Calculated properties

We ran r2SCAN+U on NbFeLi₄O₆ (C2, #5) and found that its magnetic moment is 0.00 μB per atom.

When HoSm₂Cs₃Te₆ (C2/m, #12) is calculated with HSE06 (remark: 4f levels left out), the computed band gap is 1.87 eV.

We ran r2SCAN+rVV10 shifted to the HSE06 gap on Mg(N3)2·6H2O (Fmmm) and found that its onset of direct absorption at 1 per μm is 6.12 eV, its computed onset above band gap is 0.11 eV, its onset of direct absorption at 10 per μm is 6.16 eV, its direct absorption at 589 nm is 0.00 per μm and its efficiency of an ideal solar cell 0.5 μm thick by direct absorption is 0.0 %.

We ran r²SCAN on RuAuAl2 (P4/mmm) and found that its mean Bader charge (Ru) is -2.27 e, its mean Bader charge (Au) is -1.76 e and its mean Bader charge (Al) is 2.02 e.

When CuZnGa (F-43m) is calculated with r²SCAN, the mean Bader charge (Cu) is -0.45 e, the mean Bader charge (Zn) is 0.24 e and the mean Bader charge (Ga) is 0.21 e.

We ran HSE06 on AgTi2Te4 (P2/m) and found that its computed band gap is 0.00 eV.

When AlNb₁₄Ta (P4/mmm, #123) is calculated with r²SCAN, the mean interband ε2 from 800 to 2500 nm is 55.

When MgYB₁₄ (Imma, #74) is calculated with r²SCAN, the interband ε2 (3 eV) is 4.6 and the interband ε2 (5 eV) is 9.6.

When W3MnB4 (Pmm2) is calculated with r²SCAN, the bulk modulus is 318 GPa.

We ran r²SCAN on Zn₃AgBa₂ (Fmmm, #69) and found that its width of hyperbolic range is 0.00 eV and its mean interband ε2 from 800 to 2500 nm is 35.

When NbBa₃O₆ (P1, #1) is calculated with r²SCAN, the electron mass (at 35° from the normal to the ab plane) is 3.4 m_e, the electron mass (at 37° from c) is 29 m_e and the electron mass (at 15° from a) is 32 m_e.

When HfZr5 (P6/mmm) is calculated with r²SCAN, the plasma frequency is 3.75 eV, the rms Fermi velocity is 4.14 ×10⁵ m/s, the resistivity times mean free path is 15.2 ×10⁻¹⁶ Ω m², the lowest plasma frequency is 3.72 eV, the highest plasma frequency is 3.81 eV and the resistivity times mean free path along best axis is 14.8 ×10⁻¹⁶ Ω m².

We ran r²SCAN on AuAg₂Mg₃ (P3̄m1, #164) and found that its bulk modulus is 78 GPa.

We ran r2SCAN+rVV10 on RhSrSi (P4/nmm, #129) and found that its permittivity at 633 nm (ε1) is -4.0 and its permittivity at 633 nm (ε2) is 10.

When MgNiCuZn (F-43m) is calculated with r²SCAN (remark: metallic, and in good metals electrons carry most of the heat), the bulk over shear modulus is 2.94, the longitudinal sound speed is 4.98 km/s, the transverse sound speed is 2.41 km/s, the mean sound speed is 2.71 km/s, the Debye temperature is 343 K and the minimum lattice thermal conductivity is 0.99 W/(m K).

We ran r²SCAN on GaFeMnTi (F4̄3m, #216) and found that its bulk modulus is 112 GPa.

When Rb2Mg(SeO4)2·6H2O (P21/c) is calculated with r2SCAN with spin–orbit coupling, the valence spin splitting is 0.00 meV, the valence spin splitting coefficient α is 0.00 eV Å, the conduction spin splitting is 0.00 meV and the conduction spin splitting coefficient α is 0.00 eV Å.

When HfTeS (C2/m, #12) is calculated with r2SCAN+rVV10, the nearest neighbours (Hf–S) is 2.54 Å and the nearest neighbours (Hf–Te) is 2.87 Å.

We ran r2SCAN+rVV10 shifted to the HSE06 gap on AgVO₃·H₂O (Pnma, #62) and found that its refractive index at long wavelengths is 2.03, its electronic permittivity is 4.11, its refractive index at 589 nm is 2.11, its birefringence at long wavelengths is 0.147, its birefringence at 589 nm is 0.184 and its Abbe number is 15.

We ran r²SCAN on GeSe (Imm2) and found that its r2SCAN gap without the coupling is 0.70 eV. In experiments on GeSe (orthorhombic distorted rocksalt, Pnma), the band gap is 1.1 eV.

We ran r2SCAN+rVV10 on K4AgBr6 (P4/mnc) and found that its electron effective mass is 0.67 electron masses.

When Ni₉MnSc₂ (P4/mmm, #123) is calculated with r²SCAN, the mean Bader charge (Sc) is 1.50 e, the mean Bader charge (Mn) is 0.68 e and the mean Bader charge (Ni) is -0.41 e.

When SnTl₄Se₃ (I4/mcm, #140) is calculated with r2SCAN+rVV10, the states at the Fermi level is 0.004 per eV per atom.

When ZrMnPd14 (P4/mmm) is calculated with r²SCAN, the magnetisation is 0.27 T and the spin polarisation at Fermi level is -21 %.